VCl4 + Si2H6 → VHCl3 + SiH3SiH2Cl (gas-phase ligand exchange) / ωB97M-V//ωB97X-D3(BJ) (remark: not checked against measurements) / enthalpy of the doublet transition state relative to the separated reactants at 298 K 100.3 kJ mol⁻¹
protonolysis reaction ZrCl<sub>4</sub>(g) + CH<sub>3</sub>CH<sub>2</sub>OH(g) → Zr(CH<sub>3</sub>CH<sub>2</sub>O)Cl<sub>3</sub>(g) + HCl(g) / ωB97M-V//ωB97X-D3(BJ) (remark: this method missed its lab check on activation energies) / 298 K activation enthalpy for the singlet channel measured from the separated-reactant asymptote -5.7 kJ mol⁻¹
metathesis reaction Ga(CH<sub>3</sub>)<sub>3</sub> + SiCl(CH<sub>3</sub>)<sub>3</sub> → Ga(CH<sub>3</sub>)<sub>2</sub>Cl + Si(CH<sub>3</sub>)<sub>4</sub> in the gas phase / ωB97M-V//ωB97X-D3(BJ) (remark: not checked against measurements) / 298 K activation enthalpy for the singlet channel measured from the separated-reactant asymptote 123.6 kJ mol⁻¹
gas-phase protolysis MoO2(acac)2 + CH3OH → MoO2(CH3O)(acac) + Hacac, Hacac: acetylacetone (enol), acac: acetylacetonate / r2SCAN-D4//ωB97X-D3(BJ) (remark: the same calculation in ωB97M-V missed its lab check on activation energies; the saddle lies below the separated products) / 298 K activation enthalpy for the singlet channel measured from the separated-reactant asymptote -25.0 kJ mol⁻¹
the gas-phase abstraction Al(N(CH3)2)3 + CH3 → Al(CH3NCH2)(N(CH3)2)2 + CH4 / PBE0-D3(BJ)//ωB97X-D3(BJ) (remark: the same calculation in ωB97M-V missed its lab check on activation energies) / enthalpy of the doublet transition state relative to the separated reactants at 298 K 17.5 kJ mol⁻¹
metathesis reaction WF<sub>6</sub> + In(CH<sub>3</sub>)<sub>3</sub> → W(CH<sub>3</sub>)F<sub>5</sub> + In(CH<sub>3</sub>)<sub>2</sub>F in the gas phase / r2SCAN-D4//ωB97X-D3(BJ) (ωB97X-V for some structures) (remark: not checked against measurements; the saddle lies below the separated products) / 298 K activation enthalpy for the singlet channel measured from the separated-reactant asymptote 40.2 kJ mol⁻¹
gas-phase ligand exchange WO<sub>2</sub>Cl<sub>2</sub> + CH<sub>3</sub>CH(CH<sub>3</sub>)OH → WO<sub>2</sub>(CH<sub>3</sub>CH(CH<sub>3</sub>)O)Cl + HCl / ωB97M-V//ωB97X-D3(BJ) (remark: this method missed its lab check on activation energies) / 298 K activation enthalpy for the singlet channel measured from the separated-reactant asymptote 9.1 kJ mol⁻¹
metathesis reaction AlH(CH<sub>3</sub>)<sub>2</sub> + SiCl(CH<sub>3</sub>)<sub>3</sub> → AlH(CH<sub>3</sub>)Cl + Si(CH<sub>3</sub>)<sub>4</sub> in the gas phase / CCSD(T)//ωB97X-D3(BJ) (remark: not checked against measurements) / 298 K activation enthalpy for the singlet channel measured from the separated-reactant asymptote 92.6 kJ mol⁻¹